With TASK on r²SCAN geometries, we obtain for P-4m2 Si3Ge with 2.08% of the Si atoms replaced by P (7.5×10²⁰ cm⁻³) (ordered alloy, periodic array of neutral dopants, site beside 4 Si, at the undoped r2SCAN lattice, site symmetry -42m, no spin-orbit coupling) (remark: the same calculation in HSE06 missed its lab check; another form is close in energy, and other methods may prefer it) a c-axis optical effective mass of the undoped host at the same electron density in the rigid-band approximation of 0.404 m_0 and an optical effective mass for E ⊥ c (pure host, rigid bands, equal electron count) of 0.450 m_0. Calculations on ZnO (P63mc) with Br on 2.78% of the O sites (1.2×10²¹ cm⁻³) (periodic array of neutral dopants, at the undoped r2SCAN lattice, no spin-orbit coupling) with DFT-r2SCAN (remark: the same calculation in HSE06 missed its lab check) yield a c-axis optical effective mass of the undoped host at the same electron density in the rigid-band approximation of 0.457 m_0 and an optical effective mass for E ⊥ c (pure host, rigid bands, equal electron count) of 0.477 m_0.